| formula | system | method | remark | result |
|---|---|---|---|---|
| Si-substituted Σ5 (310)[001] STGB (Ni site) of CsCl-type NiAl | number of solute atoms per unit GB area = 1.29 nm⁻² | r2SCAN + Landauer transport | this method missed its lab check on pure metals' clean boundaries; may not be converged | RA_doped − RA_clean 0.121 fΩ m²; areal resistance 0.696 fΩ m²; average electron reflection coefficient 41.0 %; areal Landauer conductance 0.5899 ×10¹⁵ S/m² |
| the reaction BH2OH* → BH2* + OH* on Mo(110) | - | rev-vdW-DF2 | not checked against measurements | reaction energy at infinite separation of the adsorbed species -0.26 eV |
| amorphous In-Ga-Zn oxide (In:Ga:Zn = 4:1:1) | O atom (bonded to 2 In and 1 Ga; to 3 In and 1 Ga without the defect; 3.72 Å from the defect) at interstitial H (charge -1; as a hydroxyl; nearest metals Ga at 2.4 Å, In at 2.6 Å, In at 2.7 Å, In at 2.8 Å and In at 3.2 Å) | HSE06 on r2SCAN geometries | such values missed their lab check; a learned potential made the glass; metals trap two of the electrons, and in HSE06 such forms are almost never as stable as charge +1; includes a lasting rearrangement of the glass | ¹⁷O quadrupolar coupling constant C_Q 5.07 MHz |
| NH3/TaSi2(10-12) adlayer system with Si termination | simulation cell of 1.53 nm² in the surface plane | rev-vdW-DF2 | - | electron work function at a surface coverage of 0.7 nm⁻² 4.34 eV; q_Bader per adsorbate (average, 0.7 nm⁻²) 0.05 e; electron work function at a surface coverage of 2.6 nm⁻² 3.11 eV; q_Bader per adsorbate (average, 2.6 nm⁻²) 0.00 e; electron work function at a surface coverage of 3.9 nm⁻² 2.90 eV; q_Bader per adsorbate (average, 3.9 nm⁻²) -0.03 e |
| CCHC(C)O(ads) → CHC(ads) + CCO(ads) on Ru(10-11) | - | optB88-vdW//rev-vdW-DF2 | not checked against measurements | reaction energy at infinite separation of the adsorbed species -0.35 eV |
| a-In–Ga–Zn–O with cation ratio In:Ga:Zn = 4:2:3 | In atom (neighbours O at 2.06, 2.11, 2.17, 2.20 and 2.29 Å; nearest metal In at 3.18 Å), sample 5, generated by quenching, no defect introduced | r2SCAN ΔSCF | not checked against measurements; a learned potential made the glass | XPS chemical shift ΔE_b of the In 3d level relative to its mean in the defect-free film 0.12 eV |
| monoclinic zirconia | Si-H pair (Si_Zr–H_i), charge +1, C1 symmetry, local vibrational mode: the 4th highest of 6, mainly a stretch of O-Si | r²SCAN | - | squared amplitude of the normalised mass-weighted eigenvector on one O atom at a distance of 1.64 Å from the defect Si 0.56; fraction of the mode's kinetic energy localized on the defect's Si atom 0.21; squared amplitude of the normalised mass-weighted eigenvector on one O atom at a distance of 1.62 Å from the defect Si 0.14; squared amplitude of the normalised mass-weighted eigenvector on one O atom at a distance of 1.69 Å from the defect Si 0.04 |
| subsurface interstitial B under the Al(111) surface | 2.0 B atoms/nm², most stable site up to 2.15 Å deep | r2SCAN+rVV10 on rescaled rev-vdW-DF2 geometries | the same calculation in rev-vdW-DF2 missed its lab check on pure metals | ΔE_abs for BH3(g) → B(abs) + 3/2 H2(g) (negative if exothermic) 0.26 eV |
| interstitial O in a TiN(111)/m-HfO2(001)/TiN(111) stack | inside the monoclinic HfO2 film, 7.2 Å off the outer plane of electrode atoms at interface no. 1, 6.3×10¹³ defects per square centimeter | LAK | one site in one model; the defect moves or rebonds away from this site | Bader electron transfer from the defect to the electrode -0.39; Q_Bader(O) -1.37 e |
| gaseous SO(OH)2⁺ | doublet, cation of: sulfurous acid | ωB97X-D3(BJ) | - | length of the shortest S-O bond 1.423 Å; longest S-O bond 1.544 Å; O-H bond distance 0.980 Å |
| gas-phase dissociative ionization e⁻ + GeMe3Et → GeMe3⁺ + C2H5 + 2 e⁻ | - | ωB97M-V//ωB97X-D3(BJ) | not checked against measurements | thermodynamic threshold energy at 0 K 9.50 eV |
| melt-quenched Al2O3 thin film on Os2Al3-type Ru2Al3(110) | areal atomic density of layer 51 nm⁻², 2 samples averaged, 155 Å² periodic surface cell | r²SCAN | not checked against measurements; a learned potential made the layer | k∥-conserving fraction of electron reflection 0.43; interband share of electron reflection 0.49 |
| monoclinic hafnium oxide | interstitial Ag, overall spin moment 0 μB when the defect charge is +1, 1 μB when it is 0 | HSE06 + one-dimensional multiphonon theory | one charge is never the lowest (negative U); from an extrapolated curve; near or past the s-wave limit, so it only shows fast capture; such values missed their lab check badly, and real capture can be far faster | direct multiphonon electron capture cross-section at 300 K, charge state +1 7.5e-13 cm²; direct multiphonon electron capture cross-section at 150 K, charge state +1 1.7e-12 cm²; direct multiphonon electron capture cross-section at 450 K, charge state +1 4.5e-13 cm²; electron capture coefficient C_n at 300 K by direct multiphonon capture, initial charge state +1 7e-06 cm³/s; E_σ for electron capture near 300 K, initial charge state q = +1 -0.03 eV |
| a-In–Ga–Zn–O with cation ratio In:Ga:Zn = 2:1:1 | In atom (with a share of the trapped electrons; neighbours O at 2.10, 2.14 and 2.26 Å; nearest metal Zn at 2.76 Å; 4.51 Å from the defect) at an O vacancy holding one H (charge -1; as H on metal; the missing O was bonded to 2 Ga and 1 Zn; nearest metals Ga at 1.7 Å, Ga at 1.9 Å, Zn at 2.4 Å, Ga at 2.6 Å and Ga at 3.7 Å) | HSE06 ΔSCF on r2SCAN geometries | not checked against measurements; a learned potential made the glass; the structure isn't a minimum in HSE06; metals trap two of the electrons, and in HSE06 such forms are almost never as stable as charge +1; without the cell's charged background, about 0.2 eV higher per unit of positive charge | XPS chemical shift ΔE_b of the In 3d level relative to its mean in the defect-free film -0.18 eV |
| amorphous ternary oxide containing indium and gallium in a mole ratio of 1 to 5 | O atom (bonded to 1 In and 2 Ga at 1.83 to 2.18 Å), sample 1, generated by quenching, no defect introduced | r2SCAN with semicore states | such values missed their lab check; a learned potential made the glass | ¹⁷O quadrupolar coupling constant C_Q 3.78 MHz |
| bare GaN(10-10) | surface Ga atom (bonded to 3 N, and to N of the adsorbate; 0.1 Å below the adsorbate-free surface's top heavy atom) beside intact adsorbed aniline, coverage 1.01 per nm² | r2SCAN ΔSCF on r2SCAN+rVV10 geometries | its lab check passed, but had no case like this; its calibration, in a metal, may not carry over | Ga 2p3/2 XPS peak position on a binding-energy scale zeroed at the adsorbate-free surface's vacuum level and calibrated with one measured line 1121.89 eV |